DFT results

According to LDA, trigonal K3 Na1 O6 Te2 in P-3, No. 147 (remark: doubtful: it includes the strain energy of another functional's geometry) has a ΔH_mix relative to K2TeO3 (P-3) and Na2TeO3 (P-3) of 3.697 meV atom⁻¹.
According to r2SCAN, KNa3Te2O6 in P-3 (remark: doubtful: the cell and its end members may not have kept one structure) has a ΔH_mix relative to K2TeO3 (P-3) and Na2TeO3 (P-3) of 29.92 meV atom⁻¹.
At the HSE06 level, trigonal K1 Na1 O3 Te1 in P3, No. 143 (remark: doubtful: it includes the strain energy of another functional's geometry) shows a ΔH_mix relative to K2TeO3 (P-3) and Na2TeO3 (P-3) of 19.68 meV atom⁻¹.